Simulation summary

formula; functional; remark; Se interstitial/interstitialcy migration energy, [001] direction [eV]
diffusion of Se along the fcc Ag Σ5 (210)[001] symmetric tilt GB; RPBE; "the same calculation in r2SCAN missed its lab check; may depend on the cell's width"; 0.58